Simulation summary

Ta at the Σ5 (210)[001] symmetric tilt grain boundary in bcc W (one solute atom per 0.90 nm²) was studied in RPBE (remark: only its sign in r2SCAN was checked against measurements), where its Rice-Wang embrittlement energy per solute atom, signed negative for embrittlers and positive for cohesion enhancers, solute not redistributed after cleavage equals 0.10 eV.

Within RPBE, the bcc Mo Σ11 (113)[1-10] symmetric tilt grain boundary containing Cr (area per solute atom of 0.99 nm²) (remark: only its sign in r2SCAN was checked against measurements) is found to have a Δ(2γ_int) per solute atom in the Rice-Wang model, solute at its most stable site on either fracture surface (negative = embrittling) of 0.51 eV.

Mg at the Rh(111)/TaN(0001) coincidence interface with Ta-terminated WC-type TaN (one solute per 1.00 nm² of interface, lattice-matched at 16:13 surface cells with a 13.9° twist, mismatch strain of 1.5% and 1.5% taken up by TaN) was studied in DFT-r2SCAN (remark: this method missed its lab check; an idealized interface, with no sites tried inside the TaN; the host has moments that may be an artifact; the conductor would break within itself first), where its Rice-Wang embrittlement energy per solute atom, signed negative for embrittlers and positive for cohesion enhancers, solute ending up on the Rh fracture surface equals -0.63 eV and its ΔW_sep (solute on the Rh fracture surface) equals -0.10 J/m2.

Within DFT-PBEsol, Sb at the (10-12)[1-210] symmetric tilt grain boundary of hcp Ru (area per solute atom of 0.69 nm²) (remark: only its sign in r2SCAN was checked against measurements) is found to have a Rice-Wang embrittlement energy per solute atom, signed negative for embrittlers and positive for cohesion enhancers, solute not redistributed after cleavage of -1.00 eV.